Simulation summary

1. 4H-SiC(000-1), with one H on each top C atom, after adsorbing 12.2 O per nm², removal of one surface atom as CO2(g), 0.98 nm² cell: RPBE//r2SCAN+rVV10 (remark: not checked against measurements; a rebuilt layer, which a real surface needn't reach; an upper bound; on the hexagonally stacked one of this polytype's two terraces) ΔE_rem (minimum over sites found, any ligands supplied by the surface) 7.11 eV
2. initially bare Si(111), with adatoms and rest atoms (2×2), after adsorbing 3.9 HF per nm², removal of one surface atom as SiF2(g), 1.53 nm² cell: RPBE//r2SCAN+rVV10 (remark: not checked against measurements; a rebuilt layer, which a real surface needn't reach; an upper bound) ΔE_rem (minimum over sites found, any ligands supplied by the surface) 1.81 eV
3. Ge(110), with one H on each top Ge atom, after replacing 2.2 H per nm² by Cl, removal of one surface atom as GeCl2(g), 1.36 nm² cell: r2SCAN+rVV10 (remark: not checked against measurements; an upper bound) ΔE_rem (minimum over sites found, any ligands supplied by the surface) 4.10 eV